| Crystal | Space group | System | Functional | E_form [eV/atom] | experimental value |
|---|---|---|---|---|---|
| ilmenite-type ZnSiO3 | - | - | DFT-r2SCAN | -2.38 | ZnSiO3 (phase not stated): formation enthalpy = -1232 kJ/mol, or -2.554 eV/atom (298 K) |
| PbHfO4 | P2/c, No. 13 | - | r2SCAN+rVV10 | -2.42 | - |
| LiNb3O4 | P-4m2, No. 115 | spin polarisation off | DFT-r2SCAN | -1.81 | - |
| LaNbN2 | R-3m | - | DFT-r2SCAN | -1.36 | - |